Simulation summary

InGaZnO4 quenched into the amorphous state at 270 K ps⁻¹, O atom (bonded to 1 In, 1 Ga and 2 Zn; 3.96 Å from the defect) at interstitial H (charge +1; as a hydroxyl; nearest metals Ga at 2.3 Å, In at 2.5 Å, Ga at 2.5 Å, Zn at 2.6 Å and Ga at 2.7 Å) | DFT-r2SCAN (remark: not checked against measurements; a learned potential made the glass; without the cell's charged background, about 0.2 eV higher per unit of positive charge; with the core hole its sign may differ) | initial-state O 1s core-level shift (CLS) from the mean O binding energy in the defect-free film 0.02 eV | initial-state chemical shift of the O 1s XPS binding energy from the same atom's defect-free value 0.07 eV
Mo [Im-3m, #229], O interstitial at the 1/2⟨111⟩ 71° mixed dislocation, Burgers vector 1/2⟨111⟩, line along ⟨111⟩, glide plane (110), one defect per 8.1 Å of line | DFT-PBEsol (remark: the same calculation in r2SCAN missed its lab check in other metals) | binding energy to the dislocation (positive = attractive) 2.21 eV
amorphous Si3N4 with 4.3 NH2 and 4.3 NH per nm², reaction [C5H9O2]* + HfCl4 → Cl* + [C5H9O2]HfCl3 at a full inhibitor layer of pivalic acid (bound by tBuCOOH + NH2* → C5H9O2* + NH3; 3.4 per nm²), 1.16 nm² cell | HSE06-D3(BJ)//r2SCAN+rVV10 (remark: not checked against measurements; from a constrained structure, not a true saddle; its edge-sharing tetrahedra may be unusually reactive; one patch of a glass that a learned potential made; the slab has a lower form) | ETS − E(separated reactants) 3.35 eV | transition-state energy relative to the adsorbed state 3.80 eV
vacant O site in amorphous Ga–Zn oxide (Ga:Zn = 1:5), 150-atom sample no. 4 | HISS + transition-state theory with r2SCAN prefactors (remark: a learned potential made the glass; not checked against measurements; the highest saddle's energy is only estimated) | activation energy of the defect diffusion coefficient, charge +2, 100–400 °C 1.68 eV | Arrhenius pre-exponential of the diffusivity as log10(D0 in cm²/s), q = +2, T = 100–400 °C -0.5
single copper adatom on Ru(0001) whose surface layer is a quarter In | DFT-PBEsol (remark: the added element's arrangement is assumed) | shortest distance to an Ru atom at the most stable adsorption site 2.51 Å | height above the topmost atom of the clean surface at the most stable adsorption site 1.30 Å | Bader charge at the most stable site 0.01 e | Hirshfeld spin moment (absolute value) of the adsorbed atom at its global-minimum adsorption site 0.00 μ_B
otherwise H-covered Si(001)-2×1, reaction AsH3(g) → AsH2* + H* (dissociative adsorption) at the two atoms of one dimer (bare Si and bare Si), 2.36 nm² cell | transition-state theory on rev-vdW-DF2//r2SCAN+rVV10 (remark: r2SCAN+rVV10 missed its lab check on barriers) | log10(rate/s⁻¹) per free site from the gas at 1 Torr, 400 °C 3.9 | log10(rate/s⁻¹) per free site from the gas at 1 Torr, 600 °C 3.6 | log10(rate/s⁻¹) per free site from the gas at 1 Torr, 800 °C 3.5 | log10(rate/s⁻¹) per free site from the gas at 1 Torr, 1000 °C 3.4 | log10 of the surface reaction rate constant in s⁻¹, starting from the adsorbed state, at 400 °C 9.7 | log10 of the surface reaction rate constant in s⁻¹, starting from the adsorbed state, at 600 °C 10.3
O at an interstitial site in amorphous In-Ga oxide (In:Ga = 1:1 at. ratio), charge -1, with O bonded to In at 2.34 Å, In at 2.44 Å | DFT-r2SCAN (remark: a learned potential made the glass) | net Bader charge of that oxygen atom -0.81 e
OH/H2O-terminated GaN(0001), with OH on 3/4 and H2O on 1/4 of the topmost Ga atoms, reaction O-H* + SiMe3(NMe2) → O-SiMe3* + HNMe2 (SiMe3(NMe2) = (dimethylamino)trimethylsilane), 1.05 nm² cell, gas at 10 Pa | transition-state theory on ωB97M-V//r2SCAN+rVV10 (remark: r2SCAN+rVV10 missed its lab check on sticking probabilities; the polar slab has an unscreened field; the saddle may be that of another motion; the slab has a lower form; with estimated vibrations) | log10(r_net / s⁻¹) per site at 150 °C, competing reactions neglected -14.7 | log10(r_net / s⁻¹) per site at 250 °C, competing reactions neglected -12.9 | log10(r_net / s⁻¹) per site at 350 °C, competing reactions neglected -11.6 | log10(r_net / s⁻¹) per site at 450 °C, competing reactions neglected -10.7
Ce-substituted Pca2₁ HfO2, 6.25% of cation sites, (111) film at +2% biaxial strain, one quasi-random Hf30Ce2O64 cell, uniform polarization reversal through the tetragonal structure | r2SCAN+rVV10 | cell volume per cation at the saddle point 34.22 Å^3 | calculated band gap (at the transition state) 2.50 eV
amorphous 1:1:2 indium-gallium-zinc oxide, 36 Zn atoms, defect-free, quenched sample 1 | LAK on r2SCAN geometries (remark: such values missed their lab check; a learned potential made the glass) | average magnitude of the ⁶⁷Zn quadrupole coupling constant C_Q over all Zn atoms 23.3 MHz | mean absolute ⁶⁷Zn C_Q of the 30 ZnO4 sites 21.9 MHz | mean absolute ⁶⁷Zn C_Q of the 4 ZnO5 sites 20.2 MHz
wurtzite Al0.75Sc0.25N with Y on 8.33% of the cation sites, (0001) film at 0% biaxial strain, one quasi-random Al32Sc12Y4N48 cell, single domain | r2SCAN+rVV10 (remark: not checked against measurements) | C11 292 GPa | C12 149 GPa | C13 128 GPa | C33 224 GPa | C44 96 GPa
an O vacancy holding one H in amorphous In-Ga-Zn oxide (In:Ga:Zn = 10:1:1), mean over sites | HISS (remark: a learned potential made the glass; not checked against measurements; leaves out sites that trap nothing, so probably too deep for the whole film; some of its traps are shallow in r2SCAN, and may ionise in a larger cell) | transition level ε(-/+) measured down from the CBM -0.79 eV | EC − ε(+1/-1) after any downhill hop in each charge state -0.92 eV
a-Al2O3 on a-InGaZn4O7, Zn atom (bonded to 4 O at 1.93 to 2.05 Å; 5.3 Å into the amorphous InGaZn4O7 from the interface) in a stack | DFT-HSE06 (remark: one small model of the interface) | Zn IAO charge (ground state) 1.50 e
Si(110), with one H on each top Si atom versus amorphous SiO2 with 4.1 OH per nm², initial uptake of GeH4 with no inhibitor, precursor at 10 Pa | transition-state theory on r2SCAN+rVV10 (no better than guessing on published processes) (remark: this method missed its lab check on sticking probabilities; first steps on ideal surfaces, not a film's selectivity; one patch of a glass that a learned potential made; the reference surface relaxed to a lower form; the slab has a lower form; this approach missed its lab check on selectivity; uptake on H-terminated Si(110) may be too high) | log10 of the uptake rate on H-terminated Si(110) over that on SiO2 (400 °C) -5.1 | log10 of the uptake rate on H-terminated Si(110) over that on SiO2 (500 °C) -4.3 | log10 of the uptake rate on H-terminated Si(110) over that on SiO2 (600 °C) -3.7
the gas-phase reaction SiH2(CH3)2 → SiH(CH3)2 + H | a collision-limit estimate on PBE0-D3(BJ) with Lindemann falloff (remark: not checked against measurements) | decadic logarithm of the maximum rate coefficient in s⁻¹ at 300 °C in 100 Pa of N2 -16.6
the gas-phase dissociative ionization e⁻ + CFBr2I → CBr2I⁺ + F + 2 e⁻ | r2SCAN-D4//ωB97X-D3(BJ) | thermochemical onset at 0 K 11.91 eV